Ge adatom on free-standing monolayer 2H-MoTe<sub>2</sub> was studied in rev-vdW-DF2 (remark: not checked against measurements), where its formation energy when neutral (from diamond-structure Ge) equals 2.54 eV.
NH2 adsorbed on Ru(10-15) precovered with 1.8 PhEt per nm² (1.69 nm² cell, PhEt: ethylbenzene) was studied in optB88-vdW//rev-vdW-DF2 (remark: the same calculation in rev-vdW-DF2 missed its lab check on clean surfaces), where its E<sub>form</sub> using NH<sub>3</sub> gas and H<sub>2</sub> gas as references equals -1.10 eV.
The band of the antisymmetric Si-C stretch of CH3 bonded to Si (mixed with the rock of CH3 bonded to Si; 2 modes per cell) at the reacting site before the step Cl* + SiMe3* → SiMe3Cl (earlier: SiMe3Cl dissociates at its bond to Cl) on clean (111) surface of iridium (simulation cell of 1.0 nm²) was studied in rev-vdW-DF2 (remark: such values missed their lab check in r2SCAN+rVV10), where its intensity-weighted band center in the harmonic approximation equals 655 cm^-1.
Within r2SCAN, a Si vacancy with added 2 H near the interface of Si2N2O on Si(001) (3.5 Å into the Si from interface 1) (remark: one site in one model; one charge is only metastable; an unsure charge correction; a broken-symmetry spin state; the same calculation in HSE06 missed its lab check) is found to have an ε(+2/+1) − E<sub>VBM</sub>, Si of -0.13 eV.
Within B3LYP-D4/C-PCM, the transition state in the aqueous cleavage of the Ge-H bond of GeH(SiH3)2-H (a cluster model of SiGe) by water (helped by H3PO4) (3 further explicit waters, etchant at 1 mol/L, direct path with no adduct; at this point: Ge-O forms, Ge-H breaks and H transfer) is found to have a Ge(central)–H(leaving) bond length of 1.844 Å, a magnitude of the imaginary wavenumber of 649 cm^-1, a forming Ge–O bond distance of 2.305 Å and an attack angle relative to the bond to the leaving group of 173 °.
TiI₄ on Al-terminated Al₃Ti(110) with 3.6 preadsorbed CH₃CH(CH₂)CH₃ per nm² (1.4 nm² cell) was studied in RPBE//rev-vdW-DF2 (remark: a rough estimate, and no saddle; the path's top lies elsewhere), where its E<sub>barrier</sub> for adlayer penetration, from the gas phase equals 4.03 eV.
Within HSE06, an interstitial La atom in theta-alumina (space group No. 12) (most stable configuration on the diffusion path) (remark: a rival form or path lies close; not checked against measurements) is found to have a relaxation volume in charge state +3 with the Fermi level at the valence band maximum of 26.3 Å^3 and a relaxation volume (charge state +3, electron reservoir at the CBM) of 48.2 Å^3.
An ordered monolayer of the silanetriol C6H7F9O3Si (O-H* + R-Si(OH)3 → O-Si(OH)2R* + H2O, R = 1H,1H,2H,2H-perfluorohexyl) on 4H-SiC(0001), with one OH on each top Si atom (2.44 molecules per nm², 1 per cell) was studied in optB88-vdW on rev-vdW-DF2 geometries (remark: this kind of calculation missed its lab check; on the hexagonally stacked one of this polytype's two terraces; such changes were mostly too negative; the silanes aren't cross-linked; the uncoated slab has two close forms, which differ in work function), where its work function change upon coating (vacuum level shift, no band bending) equals 1.66 eV.
a lone Ge adatom on the bare (010) face of NiSi (space group No. 62 in the Pnma setting, b shortest) was studied in RPBE (remark: the same calculation in r2SCAN+rVV10 missed its lab check on barriers; probably depends on the cell's size; the thin slab distorts; the surface is metastable, as it has a lower form), where its lowest hopping diffusion barrier equals 0.718 eV and its activation energy for surface diffusion by hopping, second-lowest-barrier direction equals 0.902 eV.
Within r2SCAN-D4/SMD//B3LYP-D4 with no outer waters, the aqueous conversion of [Bi(SO4)2(H2O)6]⁻ (distorted dodecahedral, singlet, ligand bound by 2 sulfuryl O) to [Bi(SO4)2(H2O)5]⁻ (square antiprismatic, singlet, ligand bound by 3 sulfuryl O) (balanced by liquid water; ligand, in any protonation state: sulfate) (remark: not checked against measurements) is found to have a ΔG°(25 °C) of 6.1 kJ mol⁻¹.
the reaction MoF6* + Si(CH3)3* → MoF5* + SiF(CH3)3* on Mo(110) was studied in harmonic transition-state theory on RPBE//rev-vdW-DF2 (remark: an adsorbed state has a lower form, perhaps behind a barrier; a lower minimum lies just before the saddle; only an estimate, as no saddle converged; further bonds break past the saddle), where its log10 of the forward rate constant in s⁻¹ at 200 °C, per site at unit coverages equals 10.5, its log10 of the forward rate constant in s⁻¹ at 300 °C, per site at unit coverages equals 10.7 and its log10 of the forward rate constant in s⁻¹ at 400 °C, per site at unit coverages equals 10.9.
Within HSE06, Se substituting for O in cubic yttrium oxide (space group No. 206) (chemical potentials referenced to the elemental phases) (remark: not checked against measurements) is found to have a defect formation energy ΔH<sub>D</sub>,q (q = +4, E<sub>F</sub> = E<sub>V</sub>) of -1.39 eV.
He trapped at a vacancy of W in WSi2 (space group I4/mmm) (He next to 10 Si and 4 W, including the vacancy's formation, He taken from He gas, removed W referred to the pure element) was studied in r2SCAN+rVV10 on rescaled r2SCAN geometries (remark: not checked against measurements; vacancy energies converge slowly with the cell's size in this crystal), where its dissolution energy neglecting zero-point vibrations equals 4.63 eV and its heat of solution with the ZPE correction calculated in r2SCAN equals 4.74 eV.
Within r2SCAN ΔSCF on r2SCAN+rVV10 geometries, an N atom (in C8H24N4O3Ta; bonded to 2 C and Ta; accepting an H bond from O; N-C 1.43 to 1.47 Å, N-Ta 2.17 Å; one of 3 alike) of the adsorbed product of the step O-Ta(NMe2)4* + O3 → O-Ta(NMe2)3(NMeCH2-OOOH)* (earlier: Ta(NMe2)5 binds at O-H and loses NMe2 as HNMe2) on α-cristobalite SiO2(101) with 4.9 single silanols per nm² (coverage 0.61 per nm²) (remark: its lab check passed, but had no case like this; the product may have lower forms) is found to have a N 1s core-level binding energy (CLBE, from the surface's pre-adsorption vacuum level, aligned to one measured peak) of 403.44 eV.
Cu substituting for Ga in GaP (gallium phosphide) (charge -1, spin 1/2, about C1 symmetry, nucleus: P with 4 Ga at 2.36 to 2.39 Å, 5.93 Å from the atom with the most spin) was studied in r2SCAN on HSE06 geometries (remark: the isotropic part lacks core polarization), where its ³¹P isotropic hyperfine interaction a<sub>iso</sub> equals 35.7 MHz and its ³¹P dipolar HFC A<sub>dip</sub> (A∥ = A<sub>iso</sub> + 2A_dip) equals 13.2 MHz.
the formation of MoNBr* and HBr* from MoNBr<sub>2</sub>* and H* on the (001) facet of β-Mo<sub>2</sub>N terminated by both molybdenum and nitrogen was studied in r2SCAN+rVV10//rev-vdW-DF2 (remark: the same calculation in rev-vdW-DF2 missed its lab check; no saddle, and the path may rise further), where its activation energy along the proposed path, from separately adsorbed reactants equals 2.62 eV.